hybrid DFT (HSE06) gives the (010) surface of AlNbO4 (Pbcn) (5.6 Å film) an E_vac − E_CBM of 3.08 eV.
PBE0@PBE predicts that the (010) surface of In2AlP2Sb (Imm2) (10.6 Å film) has an E_vac − E_CBM of 3.69 eV.
LDA+U gives the (001) hafnium titanate surface (#4) (film 10.2 angstroms in thickness) an E_vac − E_CBM of 1.47 eV.
DFT-PBEsol gives the (010) ZnCaF4 surface (#65) (film 14.1 angstroms in thickness) an E_vac − E_CBM of 3.54 eV.
DFT (r2SCAN) predicts that a (110) slab of cadmium pyroarsenate (ca. 11 Å thick) has an E_vac − E_CBM of 5.05 eV.
hybrid DFT (HSE06) gives the (110) chalcopyrite copper gallium diselenide surface (#122) (film 5.9 angstroms in thickness) an E_vac − E_CBM of 4.56 eV. As measured, CuGaSe2 (I-42d) has an electron affinity of 4 eV.
hybrid DFT (HSE06) predicts that the (110) sodium bismuthide surface (#225) (film 5.4 angstroms in thickness) has an E_vac − E_CBM of 2.76 eV.
DFT-PBE predicts that the (001) silver carbonate surface (#11) (film 9.8 angstroms in thickness) has an E_vac − E_CBM of 5.07 eV.